Simulation summary

[PBEsol] TaNb2VO10 [Pm], -1% uniaxial strain along [100]: elastic strain energy = 1.092 meV atom⁻¹, uniaxial stress (tension positive) = -2.395 GPa
[PET-OMat-S (machine-learned potential)] NbVC2 [P-6m2, #187], biaxially strained by -3% in the (0001) plane, cell otherwise fixed: elastic strain energy = 38.45 meV atom⁻¹, average in-plane normal stress (+ tensile, − compressive) = -21.92 GPa
[PET-MAD-S 1.6+D3(BJ) (machine-learned potential)] ZnTe [P63mc, #186], (0001) in-plane biaxial strain of -1%: elastic strain energy = 1.939 meV atom⁻¹, average in-plane normal stress (+ tensile, − compressive) = -1.101 GPa
[PBEsol] PbI2, two-dimensional crystal, +2% in-plane biaxial strain: elastic strain energy = 2.630 meV atom⁻¹, mean in-plane 2D stress (positive = tensile) = 0.345 N/m
[LAK] ZrCo6SiGe5 [P6mm, #183], (0001) in-plane biaxial strain of +3%: elastic strain energy = 22.09 meV atom⁻¹, average in-plane normal stress (+ tensile, − compressive) = 8.239 GPa
[PET-OMat-S+D3(BJ) (machine-learned potential)] CdCl2 [R-3m], +0.75% uniaxial strain along [1-100]: elastic strain energy = 0.181 meV atom⁻¹, uniaxial stress (tension positive) = 0.309 GPa
[PBE] thortveitite-type Cd2As2O7 [C2/m], +1.5% biaxial strain in the (001) plane: elastic strain energy = 1.717 meV atom⁻¹, average in-plane normal stress (+ tensile, − compressive) = 1.389 GPa
[PET-OMAD-S (machine-learned potential)] Zn2Na2SiSe [P4mm, #99], (001) in-plane biaxial strain of -1.5%: elastic strain energy = 2.141 meV atom⁻¹, average in-plane normal stress (+ tensile, − compressive) = -1.230 GPa
[PBEsol] 27R-SiC, under uniaxial strain of +4.5% in the [0001] direction: elastic strain energy = 32.73 meV atom⁻¹, uniaxial stress (tension positive) = 21.90 GPa
[PBE] ordered BaHg0.5Zn0.5O2 [P2, #3], (100) in-plane biaxial strain of +1.5%: elastic strain energy = 2.338 meV atom⁻¹, average in-plane normal stress (+ tensile, − compressive) = 1.423 GPa
[SevenNet-0 (machine-learned potential)] wurtzite ZnS [P63mc], +2% biaxial strain in the (0001) plane: elastic strain energy = 6.716 meV atom⁻¹, average in-plane normal stress (+ tensile, − compressive) = 2.583 GPa
[LDA] WMoS2Se2 [P3m1], +2.4% biaxial strain in the (0001) plane (remark: doubtful: it includes the strain energy of another functional's geometry): elastic strain energy = 27.71 meV atom⁻¹
[rev-vdW-DF2] BP [P63/mmc, #194], ε = +1% along [1-100], all other strain components zero: elastic strain energy = 1.964 meV atom⁻¹, uniaxial stress (tension positive) = 4.016 GPa
[rigid-ion Morse (force field)] ordered Sn0.5Ge0.25Si0.25O2 [Pm, #6], (001) in-plane biaxial strain of -0.75%: elastic strain energy = 1.399 meV atom⁻¹, average in-plane normal stress (+ tensile, − compressive) = -2.884 GPa
[SevenNet-0 (machine-learned potential)] Cu3Zn2Ca [Cmmm, #65], under uniaxial strain of +3% in the [100] direction: elastic strain energy = 2.307 meV atom⁻¹, uniaxial stress (tension positive) = 1.529 GPa
[PBEsol] rock-salt SnTe, (001) in-plane biaxial strain of +1.5%: elastic strain energy = 5.746 meV atom⁻¹, average in-plane normal stress (+ tensile, − compressive) = 1.907 GPa